DFT results

compound	symmetry	theory	result	measured
PbHfO4	Cmmm	r2SCAN+rVV10	mass density 9.43 g/cm3; E_coh 5.94 eV per atom	-
rock-salt CeAs	-	r2SCAN	mass density 6.32 g/cm3; signed distance to the hull of all other phases (positive above) -294 meV per atom; E_coh 5.17 eV per atom; total DOS at the Fermi energy 0.80 per eV per atom	cohesive energy 247 kcal/mol (six-coordinate structure)
Tl3TaTe4	I-43m	r2SCAN+rVV10	mass density 7.61 g/cm3; signed distance to the hull of all other phases (positive above) 14 meV per atom; E_coh 3.53 eV per atom	-
K2Yb5Si12	P-4m2	r2SCAN+rVV10	mass density 5.47 g/cm3; signed distance to the hull of all other phases (positive above) 32 meV per atom; E_coh 4.19 eV per atom; total DOS at the Fermi energy 0.33 per eV per atom	-
CsN2	Immm	r2SCAN+rVV10	mass density 3.64 g/cm3; E_coh 3.75 eV per atom; total DOS at the Fermi energy 0.451 per eV per atom	-
NaTaTe2	P31m	r2SCAN+rVV10	mass density 7.35 g/cm3; signed distance to the hull of all other phases (positive above) 49 meV per atom; E_coh 4.25 eV per atom	-
Sr2RuH6	Fm-3m	r2SCAN	mass density 4.29 g/cm3; signed distance to the hull of all other phases (positive above) -260 meV per atom; E_coh 3.36 eV per atom	density 4.25 g/cm³ (fluorite-type metal lattice)
TbTh2Al6	P6/mmm	r2SCAN	mass density 6.28 g/cm3; signed distance to the hull of all other phases (positive above) 34 meV per atom; total DOS at the Fermi energy 0.38 per eV per atom	-
YCdF5	C2/c	r2SCAN	mass density 5.64 g/cm3; signed distance to the hull of all other phases (positive above) 77 meV per atom; E_coh 4.92 eV per atom	-
CsIr2Si2	Fddd	r2SCAN	mass density 8.94 g/cm3; E_coh 5.26 eV per atom; total DOS at the Fermi energy 0.506 per eV per atom	-
BaAlSiH	P3m1	r2SCAN+rVV10	mass density 3.83 g/cm3; signed distance to the hull of all other phases (positive above) -77 meV per atom; E_coh 3.84 eV per atom	-
CaPd3	I4/mmm	r2SCAN	mass density 8.71 g/cm3; signed distance to the hull of all other phases (positive above) 64 meV per atom; E_coh 4.10 eV per atom; total DOS at the Fermi energy 0.65 per eV per atom	-